Q: What does r2SCAN give for ZnInGeN3 (P3m1)?
A: The formation energy from the elements is 0.0 eV/atom.

Q: What does r2SCAN give for the (11-20) surface of NaTi(CN2)2 (R-3m)?
A: The surface formation energy is 0.5 J/m².

Task: estimate the r2SCAN result for Mn2Co4SiAs (I41/amd).
Answer: bulk modulus 220 GPa

Q: What does r2SCAN give for C15 TiCo2?
A: The magnetization M is 0.7 μB per atom.

Q: What does PBEsol give for Mn2AlC (R-3m)?
A: The density ρ is 5.79 g/cm^3 and the decomposition energy (negative if stable) is 23 meV/atom.

Task: estimate the derived from r²SCAN and from the RPA on formation and cohesion (on r²SCAN's orbitals) result for TiW7 (P4/mmm).
Answer: unsigned error in the DFT E_form relative to RPA 0.03 eV/atom

Q: What does r2SCAN give for the (0001) facet of YFe3Si2 (P6_3/mmc)?
A: The electron work function is 2.8 eV.

Task: estimate the r2SCAN result for Sn3Ge5 (P-1).
Answer: density ρ 5.48 g/cm^3, decomposition energy (negative if stable) 35 meV/atom, E_coh per atom 3.61 eV/atom and DOS at E_F 0.01 per eV per atom